Calculated properties

When the initial uptake of Si3H8 with no inhibitor on bare Si0.5Ge0.5(100), with buckled dimers (p(2×2)) versus amorphous SiO2 with 4.1 OH per nm² (precursor partial pressure 10 Pa) is calculated with transition-state theory on optB88-vdW//r²SCAN+rVV10 (no better than guessing on published processes) (remark: r2SCAN+rVV10 missed its lab check on sticking probabilities; first steps on ideal surfaces, not a film's selectivity; one patch of a glass that a learned potential made; the slab has a lower form; this approach missed its lab check on selectivity), the log10 of the uptake rate on bare SiGe over that on SiO2 (400 °C) is 8.0.